DFT results

Formula, Symmetry, Case, Theory, Result
CsLiVCl6, #149, -, HSE06, calculated energy gap 2.48 eV
Na2PaSb2Se6, #12, -, r²SCAN+rVV10, electron effective mass along [100] 0.69 m0; m_e* along b 1.1 m0; m_e* (⊥ ab) 7.0 m0
Sc6Mg3O, #166, -, r2SCAN, density ρ 2.79 g/cc
LaIn7, #225, -, r2SCAN, unscreened plasma frequency 5.97 eV; rms electron group velocity at E_F 8.38 ×10⁵ m/s; resistivity–mean free path product (ρλ) 12.8 ×10⁻¹⁶ Ω m²
KCu2H3P2O8F2, C2/m, -, r²SCAN+U, average K Bader charge 0.90 e; average Cu Bader charge 1.34 e; average H Bader charge 0.63 e; average P Bader charge 3.87 e; average O Bader charge -1.44 e; average F Bader charge -0.85 e
RbCmTe4, #125, -, r²SCAN+rVV10 shifted to the HSE06 gap, "long-wavelength index of refraction 3.07; electronic part of the relative permittivity (ε_el) 9.40; n(589 nm) 3.81; optical birefringence (λ → ∞) 0.909; Δn at 589 nm 1.805; E_onset (direct absorption, α = 1/μm) 1.65 eV"
SrHAt, #129, -, r²SCAN+rVV10, H 1s PDOS per atom integrated over occupied states 1.7; occupied H 1s band centre relative to the VBM -1.88 eV; At 6p PDOS per atom integrated over occupied states 5.7; occupied At 6p band centre relative to the VBM -1.60 eV
SrYNiO4, #107, -, HSE06, calculated spin-resolved band gap (one channel) 3.59 eV
BaSi(AsO4)2, #12, -, HSE06, calculated energy gap 5.63 eV
Sr2Au3Ga4Ge, #115, -, r2SCAN, Ge quadrupolar coupling constant C_Q (absolute value) 55.9 MHz; maximum germanium nuclear quadrupole resonance (NQR) frequency 9.31 MHz
Rb3Hg2Cl5F2, #139, -, r²SCAN+rVV10, ΔH_f -1.75 eV/atom
strontium niobium oxynitride, #46, -, r2SCAN, volume 13.2 Å^3/atom
VCu, #11, -, r2SCAN, average V Bader charge 0.71 e; average Cu Bader charge -0.71 e
Cu2GeSe2S, #36, -, r2SCAN, elastic stiffness C44 22.8 GPa; elastic stiffness C55 27.8 GPa; elastic stiffness C66 31.4 GPa
MgPtAg2, #123, -, r2SCAN, "abs. cross section per particle volume (small sphere in water, 400–700 nm) 23 μm²/μm³; abs. cross section per particle volume (small sphere in water, 700–1350 nm) 3.2 μm²/μm³"
Mg6SiO8, #225, -, HSE06, calculated energy gap 6.84 eV
Ti2MnGe2, #127, -, r2SCAN, net magnetic moment μ 0.44 μB per atom
Mg2Rh5AgB2, P4/mbm, -, r2SCAN, Rh 4d PDOS per atom integrated over occupied states 8.4; occupied Rh 4d band center relative to the Fermi level -2.54 eV; Ag 4d PDOS per atom integrated over occupied states 9.7; occupied Ag 4d band center relative to the Fermi level -4.63 eV; B 2p PDOS per atom integrated over occupied states 2.4; occupied B 2p band center relative to the Fermi level -4.50 eV
Mg4Ir2Au, I4/mmm, -, r2SCAN, resistivity–mean free path product along the worst axis 69.9 ×10⁻¹⁶ Ω m²
osmium monosilicide, #221, 189Os Mössbauer effect, r2SCAN, Os isomer shift relative to a ¹⁸⁹Ir source 0.74 mm/s; Os quadrupole interaction eQV_zz 0.00 mm/s
Na2TaNbSe4, #187, -, r2SCAN, electron density-of-states effective mass 2.0 m0; effective density of states in the conduction band at 300 K 7.1e+19 cm⁻³; energy separation to the next conduction band 0.61 eV; hole effective mass 0.75 m0; effective hole mass for density of states calculations 0.78 m0; effective density of states in the valence band at 300 K 1.7e+19 cm⁻³
La3Mo2O10, #1, -, r²SCAN+U, effective density of states in the valence band at 300 K 6.7e+20 cm⁻³; E(VB) − E(VB−1) in the spin channel of the valence-band maximum 1.81 eV; separation of the valence-band edges of the two spin channels 1.89 eV
FrAm(SeO4)2, #2, -, HSE06, calculated energy gap 3.42 eV
PN4H8Cl, Pbcn, -, r²SCAN+rVV10, P 3p PDOS per atom integrated over occupied states 1.5; occupied P 3p band centre relative to the VBM -5.93 eV; N 2p PDOS per atom integrated over occupied states 4.4; occupied N 2p band centre relative to the VBM -4.18 eV; H 1s PDOS per atom integrated over occupied states 0.5; occupied H 1s band centre relative to the VBM -6.49 eV